intermetallic Ta<sub>4</sub>NbMo<sub>3</sub> [Pmmm, orthorhombic], neutral v<sub>Ta</sub> center (next to 6 Mo, 2 Nb and 6 Ta), 32-atom supercell, referenced to the pure elements by GGA-PBEsol => formation energy 4.24 eV
intermetallic Be<sub>17</sub>Ta<sub>2</sub> [R-3m, rhombohedral], neutral v<sub>Be</sub> center (12-fold site), Ta-rich limit, 38-atom supercell by BEEF-vdW (remark: doubtful: it includes the strain energy of another functional's geometry) => formation energy 1.51 eV
KGeCl<sub>3</sub> (potassium germanium trichloride) [P-1, triclinic], neutral v<sub>Cl</sub> center (2-fold site), 30-atom supercell, referenced to the pure elements by r²SCAN+D3(BJ)-ATM (remark: doubtful: it includes the strain energy of another functional's geometry) => formation energy 3.21 eV
Ta3Ir5 [Cmmm], neutral Ir vacancy (site 1 of 3), 32-atom cell, Ir-rich by DFT-LDA (remark: doubtful: it includes the strain energy of another functional's geometry) => formation energy 2.84 eV
CdHg3Te4 [P-4m2], neutral Te vacancy (next to 2 Cd and 2 Hg), 32-atom cell, from the pure elements by PET-MAD-S 1.6 (machine-learned potential) => formation energy 2.34 eV
intermetallic Mg<sub>3</sub>La<sub>3</sub>AuIn<sub>2</sub> [P31m, trigonal], neutral Mg<sub>In</sub> center, 27-atom supercell, referenced to the pure elements by TM (remark: doubtful: it includes the strain energy of another functional's geometry) => formation energy 1.28 eV
intermetallic CoAgCu<sub>5</sub> [I4mm, tetragonal], neutral v<sub>Ag</sub> center, 35-atom supercell, referenced to the pure elements by GGA-PBEsol => formation energy 0.23 eV
La<sub>6</sub>Bi<sub>3</sub>SbTe<sub>2</sub> [C2/m, monoclinic], neutral v<sub>La</sub> center (next to 3 Bi and 3 Te), 36-atom supercell, referenced to the pure elements by GGA-PBEsol (remark: doubtful: it relaxed to a cell whose proportions differ from the given one's by over 8%) => formation energy 3.03 eV
Na<sub>3</sub>InP<sub>2</sub>O<sub>8</sub> [C2/m, monoclinic], neutral v<sub>Na</sub> center (6-fold site), 42-atom supercell, referenced to the pure elements by SevenNet-0 (machine-learned potential) => formation energy 3.95 eV
ordered Sn<sub>0.4</sub>Si<sub>0.1</sub>Ge<sub>0.5</sub> [Cm, monoclinic], neutral v<sub>Sn</sub> center (site 3 of 4), 30-atom supercell, referenced to the pure elements by DFT-LDA => formation energy 1.62 eV
ordered HgS<sub>0.25</sub>Se<sub>0.75</sub> [Pmm2, orthorhombic], neutral v<sub>Hg</sub> center (next to 1 S and 3 Se), 32-atom supercell, referenced to the pure elements by PET-OMat-S+D3(BJ) (machine-learned potential) => formation energy 1.74 eV
intermetallic Ag<sub>5</sub>Al<sub>7</sub> [P2/m, monoclinic], neutral v<sub>Ag</sub> center (next to 6 Ag and 6 Al), Al-rich limit, 24-atom supercell by r²SCAN => formation energy 0.66 eV
ordered Cd<sub>0.6</sub>Zn<sub>0.4</sub>S<sub>0.8</sub>Te<sub>0.2</sub> [Imm2, orthorhombic], neutral v<sub>Cd</sub> center (site 3 of 3), 30-atom supercell, referenced to the pure elements by GGA-PBEsol => formation energy 3.56 eV
intermetallic Mg<sub>3</sub>Pd<sub>12</sub>Al [P4/mmm, tetragonal], neutral v<sub>Pd</sub> center (site 2 of 5), 32-atom supercell, referenced to the pure elements by GGA-PBEsol => formation energy 1.23 eV
SnGe [Cm], neutral H interstitial, 36-atom cell, Ge-rich by DFT-LDA => formation energy 1.00 eV
TaCrGaC (tantalum chromium gallium carbide) [P-6m2, hexagonal], neutral v<sub>Cr</sub> center, 32-atom supercell, referenced to the pure elements by r²SCAN+rVV10 (remark: doubtful: it includes the strain energy of another functional's geometry) => formation energy 2.52 eV